With BEEF-vdW, we obtain for CaFeC [P4/nmm] a density of states within about 0.4 eV of the Fermi energy of 0.711 states/eV per atom.
Calculations on Ti2NbAl3 [Cmmm] with HSEsol+SOC yield a calculated electronic band gap of 0.00 eV.